Simulation summary

Sr₂Bi₂CuO₆ (Bi2201) [I4/mmm] was studied in DFT (r2SCAN), where its least plasma energy over polarisations equals 0.24 eV, its share of sunlight that a flat surface absorbs equals 70 % and its transmittance of daylight through a film 200 nm thick equals 22 %. Mg₃Pd₃SnSb₂ [I-4m2] (wavelength: 633, thickness: 10) was studied in DFT (PBEsol), where its least plasma energy over polarisations equals 5.27 eV, its width of the clear window above the lowest plasmon equals 0.00 eV, its reflectance at 633 nm equals 67 %, its plasmonic quality −ε1/ε2 at 633 nm equals 1.75, its lightness L* equals 59 and its redness a* equals 46. Within DFT (PBEsol), Sc4Se4S [I4/m] (wavelength: 633, thickness: 200) is found to have a least plasma energy over polarisations of 3.64 eV, a ratio of the second-greatest to the greatest of the three principal plasma energies of 0.85, a width of the clear window above the lowest plasmon of 0.00 eV, a reflectance at 633 nm of 24 %, a plasmonic quality −ε1/ε2 at 633 nm of 0.00 and a lightness L* of 58. KTcO₃ [Pm-3m] was studied in DFT (r2SCAN), where its least plasma energy over polarisations equals 4.11 eV, its share of sunlight that a flat surface absorbs equals 45 % and its share of daylight that a film 20 nm thick passes equals 76 %. Within DFT (PBEsol), PdPtIn2 [Fm-3m] (wavelength: 800, thickness: 10) is found to have a least plasma energy over polarisations of 7.63 eV, a ratio of the second-greatest to the greatest of the three principal plasma energies of 1, a reflectance at 800 nm of 86 %, a plasmonic quality −ε1/ε2 at 800 nm of 3.20, a lightness L* of 72 and a redness a* of 1. ThPt₂ [I4/mmm] was studied in DFT (r2SCAN), where its least plasma energy over polarisations equals 4.32 eV, its share of sunlight that a flat surface absorbs equals 48 %, its plasmonic quality −ε1/ε2 at 633 nm equals 0.00, its reflectance at 633 nm equals 53 %, its transmittance of daylight through a film 10 nm thick equals 20 % and its contrast of the reflectance between polarisations at 633 nm equals 9 points. SbI₂F₆ [Fmmm] was studied in DFT (r2SCAN), where its least plasma energy over polarisations equals 0.23 eV, its share of sunlight that a flat surface absorbs equals 64 %, its plasmonic quality −ε1/ε2 at 633 nm equals 2.53, its reflectance at 633 nm equals 37 % and its contrast of the reflectance between polarisations at 633 nm equals 88 points. Within DFT (PBEsol), SrHg₂Sn₂ [I4/mmm] (wavelength: 800, thickness: 10) is found to have a least plasma energy over polarisations of 2.29 eV, a reflectance at 800 nm of 66 %, a plasmonic quality −ε1/ε2 at 800 nm of 0.20, a lightness L* of 82, a redness a* of -1 and a yellowness b* of -2. CaTl₂Pb [I4/mmm] (wavelength: 532, thickness: 10) was studied in DFT (PBEsol), where its least plasma energy over polarisations equals 5.53 eV, its ratio of the second-greatest to the greatest of the three principal plasma energies equals 0.85, its reflectance at 532 nm equals 74 %, its plasmonic quality −ε1/ε2 at 532 nm equals 1.13, its lightness L* equals 89 and its redness a* equals -1. ZnSe [Fm-3m] was studied in DFT (r2SCAN), where its least plasma energy over polarisations equals 2.37 eV and its share of sunlight that a flat surface absorbs equals 70 %. Within DFT (r2SCAN), B2 YRh [Pm-3m] (wavelength: 1550, thickness: 10) is found to have a least plasma energy over polarisations of 4.71 eV, a ratio of the second-greatest to the greatest of the three principal plasma energies of 1, a reflectance at 1550 nm of 81 %, a plasmonic quality −ε1/ε2 at 1550 nm of 0.92, a lightness L* of 72 and a redness a* of 7. Sr₂InN [Cmcm] (wavelength: 1064, thickness: 10) was studied in DFT (PBEsol), where its least plasma energy over polarisations equals 0.87 eV, its ratio of the second-greatest to the greatest of the three principal plasma energies equals 0.65, its reflectance at 1064 nm equals 53 %, its plasmonic quality −ε1/ε2 at 1064 nm equals 0.00, its lightness L* equals 73 and its redness a* equals -6. LiScPt₂ [Fm-3m] (wavelength: 633, thickness: 10) was studied in DFT (PBEsol), where its least plasma energy over polarisations equals 5.86 eV, its ratio of the second-greatest to the greatest of the three principal plasma energies equals 1, its reflectance at 633 nm equals 74 %, its plasmonic quality −ε1/ε2 at 633 nm equals 1.23, its lightness L* equals 85 and its redness a* equals -2. NaW₂O₂Br₆ [Immm] was studied in DFT (r2SCAN), where its least plasma energy over polarisations equals 0.06 eV, its share of sunlight that a flat surface absorbs equals 73 %, its plasmonic quality −ε1/ε2 at 633 nm equals 0.00, its reflectance at 633 nm equals 22 % and its transmittance of daylight through a film 10 nm thick equals 68 %. Within DFT (r2SCAN), Li₂MgIn [F-43m] is found to have a least plasma energy over polarisations of 6.28 eV, a share of sunlight that a flat surface absorbs of 33 %, a plasmonic quality −ε1/ε2 at 250 nm of 2.08, a reflectance at 250 nm of 72 %, a transmittance of daylight through a film 10 nm thick of 23 % and a contrast of the reflectance between polarisations at 250 nm of 0 points. Within r2SCAN+rVV10, ZnBN [P-3m1] is found to have a least plasma energy over polarisations of 0.01 eV, a share of sunlight that a flat surface absorbs of 47 %, a plasmonic quality −ε1/ε2 at 633 nm of 0.00 and a reflectance at 633 nm of 26 %. ZrI [P4/nmm] was studied in r2SCAN+rVV10, where its least plasma energy over polarisations equals 0.20 eV, its share of sunlight that a flat surface absorbs equals 62 %, its plasmonic quality −ε1/ε2 at 1550 nm equals 0.43, its reflectance at 1550 nm equals 55 % and its contrast of the reflectance between polarisations at 1550 nm equals 53 points. Within DFT (PBEsol), ZrNbC [Pnma] (wavelength: 450, thickness: 10) is found to have a least plasma energy over polarisations of 2.40 eV, a reflectance at 450 nm of 43 %, a plasmonic quality −ε1/ε2 at 450 nm of 0.00, a lightness L* of 75, a redness a* of 0.00 and a yellowness b* of 5. LaZn2Al2 [I4/mmm] (wavelength: 633, thickness: 10) was studied in DFT (PBEsol), where its least plasma energy over polarisations equals 3.56 eV, its reflectance at 633 nm equals 59 %, its plasmonic quality −ε1/ε2 at 633 nm equals 0.00, its lightness L* equals 82, its redness a* equals 0.00 and its yellowness b* equals -1. CaPtN [Amm2] was studied in r2SCAN+rVV10, where its least plasma energy over polarisations equals 0.79 eV, its share of sunlight that a flat surface absorbs equals 52 %, its plasmonic quality −ε1/ε2 at 633 nm equals 0.00, its reflectance at 633 nm equals 49 % and its contrast of the reflectance between polarisations at 633 nm equals 68 points. Within DFT (PBEsol), Mg₄Pt₅ZnGe₅ [I-4] (wavelength: 633, thickness: 10) is found to have a least plasma energy over polarisations of 6.03 eV, a ratio of the second-greatest to the greatest of the three principal plasma energies of 0.98, a reflectance at 633 nm of 81 %, a plasmonic quality −ε1/ε2 at 633 nm of 2.28, a lightness L* of 85 and a redness a* of 1. Within r2SCAN+rVV10, Cs₃In₄Bi₄ [I4/mmm] (wavelength: 633, thickness: 10) is found to have a least plasma energy over polarisations of 0.48 eV, a width of the clear window above the lowest plasmon of 0.00 eV, a reflectance at 633 nm of 44 %, a plasmonic quality −ε1/ε2 at 633 nm of 0.00, a lightness L* of 73 and a redness a* of -2. Within DFT (PBEsol), Ba₅Nb₂Pd₄ [P4/mmm] (wavelength: 633, thickness: 10) is found to have a least plasma energy over polarisations of 1.41 eV, a ratio of the second-greatest to the greatest of the three principal plasma energies of 1, a reflectance at 633 nm of 57 %, a plasmonic quality −ε1/ε2 at 633 nm of 0.40, a lightness L* of 78 and a redness a* of 2. PtAuAl₄ [R-3m] was studied in DFT (r2SCAN), where its least plasma energy over polarisations equals 7.61 eV, its share of sunlight that a flat surface absorbs equals 21 %, its plasmonic quality −ε1/ε2 at 633 nm equals 3.80, its reflectance at 633 nm equals 88 % and its transmittance of daylight through a film 10 nm thick equals 64 %. KMo₃Se₃ [P6₃/m] (wavelength: 633, thickness: 10) was studied in r2SCAN+rVV10, where its least plasma energy over polarisations equals 0.04 eV, its width of the clear window above the lowest plasmon equals 1.10 eV, its reflectance at 633 nm equals 35 %, its plasmonic quality −ε1/ε2 at 633 nm equals 0.00, its lightness L* equals 69 and its redness a* equals -2. Nb₉Pd [R-3m] (wavelength: 633, thickness: 10) was studied in DFT (r2SCAN), where its least plasma energy over polarisations equals 4.00 eV, its ratio of the second-greatest to the greatest of the three principal plasma energies equals 1, its reflectance at 633 nm equals 69 %, its plasmonic quality −ε1/ε2 at 633 nm equals 0.55, its lightness L* equals 84 and its redness a* equals 2. Within DFT (r2SCAN), SrPd₂As₂ [I4/mmm] is found to have a least plasma energy over polarisations of 4.38 eV, a share of sunlight that a flat surface absorbs of 48 %, a plasmonic quality −ε1/ε2 at 633 nm of 0.09, a reflectance at 633 nm of 51 % and a transmittance of daylight through a film 10 nm thick of 44 %. Mg3In [I4/mmm] (wavelength: 300, thickness: 10) was studied in DFT (PBEsol), where its least plasma energy over polarisations equals 8.07 eV, its reflectance at 300 nm equals 88 %, its plasmonic quality −ε1/ε2 at 300 nm equals 5.19, its lightness L* equals 95, its redness a* equals 0.00 and its yellowness b* equals 0.00. Within DFT (PBEsol), Th3Ru [Cmcm] (wavelength: 633, thickness: 10) is found to have a least plasma energy over polarisations of 3.29 eV, a ratio of the second-greatest to the greatest of the three principal plasma energies of 0.64, a reflectance at 633 nm of 70 %, a plasmonic quality −ε1/ε2 at 633 nm of 0.59, a lightness L* of 86 and a redness a* of 1. Within r2SCAN+rVV10, Na₃SnSb₂ [Cmmm] is found to have a least plasma energy over polarisations of 3.79 eV, a share of sunlight that a flat surface absorbs of 26 %, a plasmonic quality −ε1/ε2 at 633 nm of 5.47 and a reflectance at 633 nm of 66 %. Ag2Cu2Ga6O9 [P21/m] (wavelength: 633, thickness: 10) was studied in DFT (r2SCAN), where its least plasma energy over polarisations equals 0.09 eV, its ratio of the second-greatest to the greatest of the three principal plasma energies equals 0.95, its width of the clear window above the lowest plasmon equals 0.00 eV, its reflectance at 633 nm equals 54 %, its plasmonic quality −ε1/ε2 at 633 nm equals 1.31 and its lightness L* equals 57. Within DFT (PBEsol), LiTiPd2 [Fm-3m] (wavelength: 633, thickness: 10) is found to have a least plasma energy over polarisations of 5.39 eV, a ratio of the second-greatest to the greatest of the three principal plasma energies of 1, a reflectance at 633 nm of 51 %, a plasmonic quality −ε1/ε2 at 633 nm of 0.00, a lightness L* of 79 and a redness a* of -6.